Calculated properties

* α-cristobalite SiO2(101) with 4.9 single silanols per nm², reaction O-Hf(C5H5)(NMe2)2* → O-HfH(C5H5)(NMe2)* + MeN=CH2 (β-hydride elimination; following O-H* + HfCp(NMe2)3 → O-Hf(C5H5)(NMe2)2* + HNMe2; the grafted Hf is bonded to one O of the surface), 1.63 nm² cell: rev-vdW-DF2//r²SCAN+rVV10 (remark: not checked against measurements; a lower path may exist) activation energy 1.99 eV, Ea,rev (from adsorbed products) 0.43 eV, max(Ej − Ei) over all states i and later states j of the reaction path, including the desorbed state 2.25 eV
* silicon (100)-(2×1) surface in which every dimer carries one OH group and one hydrogen atom (OH always on the same side of the row), reaction MoO2Cl2 → MoOCl2(H)* + O* (in which the surface's Si-Si bond parts, with what it took from the surface in brackets), A = 1.18 nm² per cell: rev-vdW-DF2//r²SCAN+rVV10 (remark: r2SCAN+rVV10 missed its lab check on barriers) barrier height measured from the adsorbed state 1.22 eV, ETS − E(separated reactants) 0.39 eV